Calculated properties

TbMn6Sn6 [P6/mmm] | r²SCAN | total moment (4f moments not included) 20.90 μB per formula unit | magnetization μ₀M without 4f moments 0.95 T | degree of spin polarisation at the Fermi energy in per cent (4f moments omitted) -34
CaYPd4Ge2 [P-6m2] | r²SCAN | single-crystal elastic constant C11 179 GPa | single-crystal elastic constant C12 95.4 GPa | single-crystal elastic constant C13 56.2 GPa | single-crystal elastic constant C33 107 GPa | single-crystal elastic constant C44 36.5 GPa
CaAgF3 [Pnma] | r²SCAN | single-crystal elastic constant C11 112 GPa | single-crystal elastic constant C12 49.5 GPa | single-crystal elastic constant C13 68.7 GPa | single-crystal elastic constant C22 98.4 GPa | single-crystal elastic constant C23 47.1 GPa | single-crystal elastic constant C33 89.3 GPa
Cs2U2ZrSe6 [C2/m] | HSE | calculated E_gap 0.37 eV